When Sb for Si in plane 5 (site 1, with 1 Ge and 3 Si as neighbours) at a contact of amorphous Ti0.50(Si,Ge)0.50 on Si0.5Ge0.5, sample 4 is calculated with r²SCAN (VASP, relaxed), the segregation energy with respect to a bulk site is -0.338 eV, the ΔΦBn is -0.702 eV and the dopant-induced volume change is 12.5 Å^3.
We ran r²SCAN (VASP, relaxed) on Se for Si in plane 1 (site 1, with 3 Ti, 2 Ge and 1 Si as neighbours) at a contact of amorphous Ti0.50(Si,Ge)0.50 on Si0.5Ge0.5, sample 2 and found that its segregation energy with respect to a bulk site is -2.22 eV, its ΔΦBn is 0.183 eV and its dopant-induced volume change is 3.25 Å^3.
We ran r²SCAN (our DFT code, unrelaxed) on S substituting for Si in atomic plane 1 of the interface between amorphous Ti0.50(Si,Ge)0.50 and Si0.5Ge0.5 (site 1, coordinated by 2 Ge and 2 Si, sample 12) and found that its segregation energy with respect to a bulk site is -1.38 eV and its ΔΦBn is -0.800 eV.
We ran PET-MAD (a learned potential, unrelaxed) on a-Ti0.50Si0.50/Si (contact sample 22, dopant: Ga_Si, plane 3, site 2, NN: 4 Si) and found that its segregation energy with respect to a bulk site is -0.00298 eV.
When a-Ti0.50Si0.50/Si (contact sample 14, dopant: Sb_Si, plane 5, site 4, NN: 4 Si) is calculated with HSE06 (VASP, unrelaxed), the segregation energy with respect to a bulk site is -0.522 eV and the ΔΦBn is -0.915 eV.
We ran r²SCAN (VASP, relaxed) on the In-for-Ge substitution at plane 4, site 3 (3 Ge + 1 Si coordination) in a-Ti0.50(Si,Ge)0.50-on-Si0.5Ge0.5 contact sample 3 and found that its segregation energy with respect to a bulk site is -0.0557 eV, its ΔΦBn is 0.438 eV and its dopant-induced volume change is 0.276 Å^3.
We ran r²SCAN (VASP, relaxed) on Al substituting for Si in atomic plane 2 of the interface between amorphous Ti0.50(Si,Ge)0.50 and Si0.5Ge0.5 (site 2, coordinated by 2 Ge and 2 Si, sample 3) and found that its segregation energy with respect to a bulk site is -0.509 eV, its ΔΦBn is 0.209 eV and its dopant-induced volume change is -4.57 Å^3.
We ran PET-MAD (a learned potential, unrelaxed) on substitutional Se on Si site 8 of plane 5, with 4 Si nearest neighbors, in wide sample 1 of an amorphous Ti0.50Si0.50 contact to Si and found that its segregation energy with respect to a bulk site is 0.0636 eV.
We ran r²SCAN (VASP, relaxed, force limit: 0.01, spin orbit: False) on substitutional Sn on Si site 1 of plane 3, with 4 Si nearest neighbors, in wide sample 7 of an amorphous Ti0.50Si0.50 contact to Si and found that its segregation energy with respect to a bulk site is 0.128 eV, its ΔΦBn is -0.0525 eV and its dopant-induced volume change is 5.62 Å^3.
We ran r²SCAN (VASP, relaxed) on sample 4 of the junction between Si0.5Ge0.5 and amorphous Ti0.33(Si,Ge)0.67 with Sn in place of Ge (atomic layer 2, site 4, first coordination shell: 1 Ti, 3 Ge, 1 Si) and found that its segregation energy with respect to a bulk site is -0.0111 eV, its ΔΦBn is -0.0131 eV and its dopant-induced volume change is 6.19 Å^3.
When a substitutional boron impurity at the amorphous-Co0.50Si0.50-on-Si contact (sample 1, atomic plane 1, Si site 2, first shell of 3 Co and 4 Si) is calculated with HSE06 + spin-orbit coupling, the segregation energy with respect to a bulk site is -0.362 eV and the ΔΦBn is -0.08 eV.
We ran PET-MAD (a learned potential, unrelaxed) on C at void site 1 (no neighbors) in the film of an a-Ti0.33Si0.67/Si contact (sample 4) and found that its segregation energy with respect to a bulk site is 2.28 eV.
We ran r²SCAN (VASP, relaxed, spin orbit: False) on Sn substituting for Si on the film side of the interface between Si and amorphous Zr0.50Si0.50 (sample 2, site 3, coordinated by 6 Zr and 3 Si) and found that its segregation energy with respect to a bulk site is -0.205 eV, its ΔΦBn is 0.00405 eV and its dopant-induced volume change is 8.90 Å^3.
When a-Pt0.50Si0.50/Si (contact sample 2, dopant: P_Si, plane 2, site 4, NN: 4 Si) is calculated with HSE06 + spin-orbit coupling, the segregation energy with respect to a bulk site is -1.07 eV and the ΔΦBn is -0.424 eV.
When a-Ti0.50Si0.50/Si (contact sample 5, dopant: B_Si, plane 5, site 2, NN: 4 Si) is calculated with HSE06 + spin-orbit coupling, the segregation energy with respect to a bulk site is -0.731 eV and the ΔΦBn is 0.965 eV.
When a substitutional sulfur impurity at the amorphous-Ti0.33Si0.67-on-Si contact (sample 3, atomic plane 1, Si site 2, first shell of 1 Ti and 4 Si) is calculated with HSE06 + spin-orbit coupling, the segregation energy with respect to a bulk site is -2.29 eV and the ΔΦBn is -0.391 eV.
When a-Ti0.50Si0.50/Si (contact sample 17, dopant: As_Si, plane 3, site 4, NN: 4 Si) is calculated with r²SCAN (VASP, relaxed), the segregation energy with respect to a bulk site is -0.319 eV, the ΔΦBn is -0.295 eV and the dopant-induced volume change is 6.27 Å^3.
We ran PET-MAD (a learned potential, unrelaxed) on C substituting for Si in atomic layer 1 (site 1, coordinated by 1 Ti, 1 Ge and 3 Si) in sample 17 of an amorphous Ti0.50(Si,Ge)0.50 contact on Si0.5Ge0.5 and found that its segregation energy with respect to a bulk site is -0.272 eV.
We ran r²SCAN (VASP, relaxed, spin orbit: False) on a substitutional indium impurity at the amorphous-Hf0.50Si0.50-on-Si contact (sample 3, atomic plane 2, Si site 1, first shell of 1 Hf and 4 Si) and found that its segregation energy with respect to a bulk site is -1.25 eV, its ΔΦBn is 0.171 eV and its dopant-induced volume change is 5.91 Å^3.
We ran r²SCAN (VASP, relaxed) on the phosphorus impurity occupying germanium site 4, surrounded by 2 Ti and 3 Ge atoms, in atomic layer 1 of the junction between Si0.5Ge0.5 and amorphous Ti0.50(Si,Ge)0.50 (sample 16) and found that its segregation energy with respect to a bulk site is -1.44 eV, its ΔΦBn is -0.0594 eV and its dopant-induced volume change is 6.36 Å^3.
We ran r²SCAN (our DFT code, unrelaxed, k points: 4, spin orbit: False) on a-Zr0.50Si0.50/Si (contact sample 2, dopant: Sb_Si, plane 5, site 1, NN: 4 Si) and found that its segregation energy with respect to a bulk site is -0.13 eV and its ΔΦBn is -0.779 eV.
When B substituting for Si in atomic layer 1 (site 3, coordinated by 2 Ti, 1 Ge and 2 Si) in sample 1 of an amorphous Ti0.62(Si,Ge)0.38 contact on Si0.5Ge0.5 is calculated with r²SCAN (VASP, relaxed), the segregation energy with respect to a bulk site is -0.748 eV, the ΔΦBn is 0.104 eV and the dopant-induced volume change is -12.5 Å^3.
When a-Ti0.33Si0.67/Si (contact sample 3, dopant: In_Si, plane 2, site 4, NN: 4 Si) is calculated with r²SCAN (VASP, relaxed), the segregation energy with respect to a bulk site is -1.04 eV, the ΔΦBn is 0.313 eV and the dopant-induced volume change is 3.94 Å^3.
We ran PET-MAD (a learned potential, unrelaxed) on sample 4 of the a-Ti0.33(Si,Ge)0.67/Si0.5Ge0.5 contact stack with Ga in place of Si in the amorphous layer (site 7, coordination shell of 4 Ti, 2 Ge and 2 Si) and found that its segregation energy with respect to a bulk site is 0.175 eV.